Simulation summary

Ga2Al3P3As2 in Imm2, no. 44 by PBE -> lowest optical phonon at the zone centre (negative if imaginary) 81.03 cm⁻¹, mean electronic relative permittivity 9.789
Mg3Sb2 in P-3m1 by r2SCAN -> theoretical widest gap near the Fermi level 0.565 eV, theoretical gap between filled and empty levels 0.565 eV; vs lab value: band gap 0.82 eV (α, 298 K)
(001)-oriented MgHf2O5 surface in Cmcm, no. 63, thickness t = 15.5 Å by PBEsol -> ionization energy 5.44 eV
TaWMo3 in Cm, no. 8 by r2SCAN -> density of states within about 0.2 eV of the Fermi level 0.438 states/eV per atom
(11-20)-oriented Hg4ZnSe5 surface in R3m, no. 160, thickness t = 4.4 Å by PBE -> electron affinity 4.22 eV
AuBr in P42/ncm, sheet, 4 layers by PBE+D3(BJ) -> electron effective mass 0.62 electron masses
SnGeO4 in P2, no. 3 by PBE -> mean distance from Ge to its 4 nearest neighbours 1.774 Å
(11-20)-oriented MgSnN2 surface in R3m, no. 160, thickness t = 6.8 Å by PBEsol -> mean distance to the nearest neighbour 2.011 Å, distance between the film's outermost nuclei 5.303 Å, shortest distance between two atoms 1.943 Å
InAlSb2 in I-42d, no. 122 by PBE+D3(BJ) -> formation energy -0.08 eV per atom
In3As2Sb in P3m1, neutral In-on-Sb antisite, 24-atom cell, from the pure elements by MACE-MPA-0+D3(BJ) (machine-learned potential) -> formation energy 0.96 eV
Pt2S2SeTe in Pm, no. 6, neutral point defect Te_{i}, supercell size: 24 atoms, reference: pure elements by MACE-MPA-0 (machine-learned potential) (remark: doubtful: it includes the strain energy of another functional's geometry) -> formation energy 3.56 eV
TaWS4 in C2/m, no. 12, 2D sheet, number of layers: 1 by PBE+D3(BJ) -> mean distance to the nearest neighbour 2.428 Å, height between the outermost atoms 3.153 Å, lattice constant a 3.243 Å, lattice constant b 5.630 Å